First-principles data

We ran HSE06 on ReIr5 (space group Cmmm) (+1.5% biaxial strain in the (001) plane) and found that its calculated bandgap energy is 0.00 eV.
We ran HSE12+SOC on La2RhAuC (lanthanum rhodium gold carbide) (space group P4/mmm, #123) and found that its calculated bandgap energy is 0.00 eV.
We ran MN12-SX on ordered Ga0.25Al0.75P0.75Sb0.25 (space group Cm, #8) (pressurized to 1 GPa) and found that its calculated bandgap energy is 1.05 eV.
When ordered GaAs0.875Sb0.125 (space group P-4m2, #115) (with the lattice vectors of In8As7Sb) is calculated with HSE06, the calculated bandgap energy is 0.00 eV.